Simulation summary

GGA-PBEsol gives HfFeMnSi2 [I-4m2, no. 119] a lowest Γ-point phonon frequency excluding acoustic modes (imaginary reported as negative) of 136.9 cm⁻¹. GGA-PBEsol predicts that Ru3HfSc2 [P4/mmm, no. 123] has a lowest Γ-point phonon frequency excluding acoustic modes (imaginary reported as negative) of 78.55 cm⁻¹. MACE-MPA-0 (machine-learned potential) predicts that Mo3Nb2 [R-3m, no. 166] has a lowest Γ-point phonon frequency excluding acoustic modes (imaginary reported as negative) of 191.3 cm⁻¹. PET-OMat-S (machine-learned potential) predicts that Sn2SrCs2S4 [C2/m, no. 12] has a lowest Γ-point phonon frequency excluding acoustic modes (imaginary reported as negative) of 15.87 cm⁻¹. GGA-PBEsol gives NbLaPO [P4/nmm, no. 129] a lowest Γ-point phonon frequency excluding acoustic modes (imaginary reported as negative) of 68.22 cm⁻¹. PET-OMAD-S (machine-learned potential) predicts that TiAg2 [P6/mmm] has a lowest Γ-point phonon frequency excluding acoustic modes (imaginary reported as negative) of 22.66 cm⁻¹. GGA-PBEsol predicts that Cd2RaSb2 [P-3m1, no. 164] has a lowest Γ-point phonon frequency excluding acoustic modes (imaginary reported as negative) of 37.21 cm⁻¹. MACE-MPA-0 (machine-learned potential) gives Ni3V [P63/mmc, no. 194] a lowest Γ-point phonon frequency excluding acoustic modes (imaginary reported as negative) of 134.1 cm⁻¹. PET-OMat-S (machine-learned potential) predicts that NiHf2Si2 [P4/mbm, no. 127] has a lowest Γ-point phonon frequency excluding acoustic modes (imaginary reported as negative) of 69.98 cm⁻¹. GGA-PBEsol predicts that MoV3 [Immm, no. 71] has a lowest Γ-point phonon frequency excluding acoustic modes (imaginary reported as negative) of 210.9 cm⁻¹. GGA-PBEsol predicts that Ga5Mg [C2/m, no. 12] has a lowest Γ-point phonon frequency excluding acoustic modes (imaginary reported as negative) of 58.94 cm⁻¹. GGA-PBEsol predicts that TaCoNi2 [I-4m2] has a lowest Γ-point phonon frequency excluding acoustic modes (imaginary reported as negative) of 162.6 cm⁻¹. GGA-PBEsol predicts that RhRuZrMg [F-43m, no. 216] has a lowest Γ-point phonon frequency excluding acoustic modes (imaginary reported as negative) of 167.7 cm⁻¹. GGA-PBEsol gives Nb4Ru5Co [C2/m] a lowest Γ-point phonon frequency excluding acoustic modes (imaginary reported as negative) of 80.65 cm⁻¹. MACE-MPA-0 (machine-learned potential) predicts that AlGa2NAs2 [Cm, no. 8] has a lowest Γ-point phonon frequency excluding acoustic modes (imaginary reported as negative) of 82.15 cm⁻¹. PET-OMat-S (machine-learned potential) gives Nb2FeGa3 [P63/mmc] a lowest Γ-point phonon frequency excluding acoustic modes (imaginary reported as negative) of 94.43 cm⁻¹. PET-MAD-S 1.6 (machine-learned potential) gives Pd3Au8 [C2/m] a lowest Γ-point phonon frequency excluding acoustic modes (imaginary reported as negative) of 42.01 cm⁻¹. SevenNet-l3i5 (machine-learned potential) predicts that YAlO3 [Pmc21] has a lowest Γ-point phonon frequency excluding acoustic modes (imaginary reported as negative) of 110.5 cm⁻¹. SevenNet-l3i5 (machine-learned potential) gives Y3IrO [Cmcm] a lowest Γ-point phonon frequency excluding acoustic modes (imaginary reported as negative) of 49.48 cm⁻¹. EAM (force field) gives FeCo4Ni8 [C2/m] a lowest Γ-point phonon frequency excluding acoustic modes (imaginary reported as negative) of 81.58 cm⁻¹. PET-MAD-S 1.6 (machine-learned potential) gives Pt2Ta [Immm, no. 71] a lowest Γ-point phonon frequency excluding acoustic modes (imaginary reported as negative) of 101.6 cm⁻¹. GGA-PBEsol gives NbVO5 [P21/m] a lowest Γ-point phonon frequency excluding acoustic modes (imaginary reported as negative) of 40.87 cm⁻¹. MACE-MPA-0+D3(BJ) (machine-learned potential) gives Zr3Sr2O8 [C2/m, no. 12] a lowest Γ-point phonon frequency excluding acoustic modes (imaginary reported as negative) of 87.41 cm⁻¹. EAM (force field) gives PtCuAl [P-3m1] a lowest Γ-point phonon frequency excluding acoustic modes (imaginary reported as negative) of 17.36 cm⁻¹.